DFT results

Compound, Symmetry, Method, Volume per atom [Å^3/atom]
GdIr4Ge2, P42/mnm, PBE+U, 16.9
Ti4Si3Ge, P2/m, PET-OMAD-S (machine-learned potential), 14.5